Computed values

WC predicts that the ZrTiN(010) surface [#12] (9.5 Å thin film) has a WF of 3.2 eV.
LDA predicts that Ag2SiSe3 [#36] has a computed band gap Eg of 0.4 eV.
vdW-DF2 gives NiAs-type VS a mean density of states in a window of roughly ±0.4 eV centred on EF of 1.057 states/eV per atom.
PET-OMat-S (machine-learned potential) predicts that MgHg4STe4 [#44] has a VRH shear modulus G of 13.86 GPa, a VRH Young's modulus of 36.77 GPa, a Poisson's ratio (Hill) of 0.326, a polycrystalline longitudinal sound velocity of 2.834 km s⁻¹, a speed of sound (shear waves, polycrystal) of 1.439 km s⁻¹ and a Debye temperature from elastic wave velocities of 148.3 K.
PBEsol+DMFT predicts that a thin (100)-oriented layer of MoCo2Pt (ca. 7 Å thick) has a largest paramagnetic-state d-shell local moment at long times of 0.721 μ_B, a maximum equal-time d-shell moment of 1.849 μ_B and a mass enhancement m*/m of 1.715.
r2SCAN gives the BaLaTe2(10-10) surface [#166] (5.4 Å thin film) a surface energy of 0.7 J/m².
HSE06 predicts that a (100) film of SrScIn (about 7 Å thick (on the ordered crystal's own axes)) has a mean density of states in a window of roughly ±0.2 eV centred on EF of 0.681 states/eV per atom.
PBEsol predicts that Hf2MoRu [#123] has a mean density of states in a window of roughly ±0.4 eV centred on EF of 0.855 states/eV per atom.
PBEsol predicts that the LaTa2Fe3(110) surface [#123] (10.7 Å thin film) has a magnetic moment per atom of 0.2 μB per atom.
TM predicts that Ta4Nb4Co [#139] (remark: doubtful: it includes the strain energy of another functional's geometry) has an E_f of 0.0 eV/atom.
HSE06 predicts that the (110) surface of NaO [Cmce] (4.3 Å film) has a computed minimum vertical band gap of 3.058 eV.
PBEsol predicts that Ag5Zn2Ga4 [#12] (remark: without LO-TO splitting) has a top zone-centre optical mode of 195 cm^-1.
TPSS gives a substitutional gold impurity at the ruthenium site (site 8 of 9) in Ru9Ir7 [#156] (dopant: Au, 11.1%) a mean density of states in a window of roughly ±0.4 eV centred on EF of 0.918 states/eV per atom.
r2SCAN gives the (110) surface of Sc4PdGa3 [P4/mmm] (4.7 Å film) a nearest-neighbor distance averaged over all atoms of 2.791 Å, an extent of the slab's atomic coordinates along the surface normal of 2.684 Å and a minimum nearest-neighbour distance of 2.660 Å.
r²SCAN+rVV10 predicts that the MgZrNi2Bi2(110) surface [#122] (4.4 Å thin film) has a valence band maximum below the vacuum level of 4.0 eV.
mBEEF gives a substitutional tungsten impurity at the niobium site in Nb2Ni9Cu [#123] (on 1 of 8 sublattice sites) a mean density of states in a window of roughly ±0.4 eV centred on EF of 0.644 states/eV per atom.
PET-OMat-S+D3(BJ) (machine-learned potential) gives a substitutional tin impurity at the gallium site (site 1 of 8) in Ga8TeSe4S3 [#156] (on 1 of 24 sublattice sites) an energy of substitution of 1.1 eV.
LDA predicts that Y2Ni6Al3Tl [C2/m] (remark: doubtful: it includes the strain energy of another functional's geometry) has an E_mix (ref. YNi3Al2 and YNi3Tl2, both Cmmm) of -1.885 meV atom⁻¹.
HISS gives Ti5Si3O [#193] a mean density of states in a window of roughly ±0.4 eV centred on EF of 0.336 states/eV per atom.
PBEsol gives Zr3Fe2Au [#123] a unit cell dimension a of 3.083 Å, a lattice constant c of 10.47 Å, a volumetric mass density of 9.718 g/cm³, a nearest-neighbor distance averaged over all atoms of 2.747 Å and a minimum nearest-neighbour distance of 2.692 Å.
HSE12 gives the (10-10) surface of MnCu4In [P63mc] (8.4 Å film) a magnetic moment per atom of 0.7 μB per atom.
HSE06 predicts that Nb substituting for Ta in ScGe2TaO8 [I-4] (1 in 4) has an energy of substitution of 0.8 eV.
LDA predicts that SbSe2 [#2] has a computed band gap Eg of 0.5 eV.
r2SCAN predicts that the Sr2Sn2Bi(110) surface [#65] (8.7 Å thin film) has a WF of 3.3 eV.